Calculated properties

When RbHS·H$_2$O (Cmc2$_1$) is calculated with HSE06, the calculated energy gap is 4.74 eV.
When Ba$_2$CaCsF$_7$ (P4/mbm) is calculated with r²SCAN, the E$_{form}$ is -3.87 eV atom⁻¹.
We ran r²SCAN on Y2ScAl3 (P63/mmc) (no spin) and found that its E$_{form}$ is -0.49 eV atom⁻¹.
We ran r²SCAN on CoCrPSi (P2$_1$) (ISPIN = 1) and found that its E$_{form}$ is -0.28 eV atom⁻¹.
When CuGaIr$_4$Mn$_2$ (R$\bar{3}$m) is calculated with r²SCAN, the net magnetization is 0.00 μB per atom.
When BeF$_6$Pd (C2) is calculated with r²SCAN, the atomic volume is 13.7 Å3/atom.
We ran r2SCAN+rVV10 on BaBe$_2$N$_2$ (I4/mmm) and found that its E$_{form}$ is -1.13 eV atom⁻¹.
We ran r²SCAN on AlAuHf (P6$_3$mc) (ISPIN = 1) and found that its atomic volume is 18.4 Å3/atom.